HSE06+SOC predicts that hole carriers in lithium tetrafluoroborate (LiBF₄) in P3₁21, #152 (remark: The holes are so heavy that they may hop rather than move in bands, which the calculation assumes) has a highest power factor over relaxation time (300 K) of 3.5 ×10¹⁰ W/(m K² s), a highest power factor over relaxation time (600 K) of 3.8 ×10¹⁰ W/(m K² s) and a highest power factor over relaxation time (900 K) of 3.6 ×10¹⁰ W/(m K² s).